DFT results

compound & system & theory & remark & thermochemical threshold energy at 0 K [eV] \\
\hline
gas-phase dissociative electron attachment e⁻ + CuF(vtms) → CuF⁻ + SiMe3(vinyl) & vtms: vinyltrimethylsilane & r²SCAN-D4//ωB97X-D3(BJ) & not checked against measurements & 0.92 \\